{"formula": "CuF2 (copper(II) fluoride)", "case": "atomically thin sheet, +1.2% biaxial strain in its plane", "xc": "DFT (PBEsol)", "net moment [μB per atom]": 0.0}
{"formula": "Al3AsP2", "sg": "P3m1", "xc": "DFT (PBE)", "static permittivity": 11}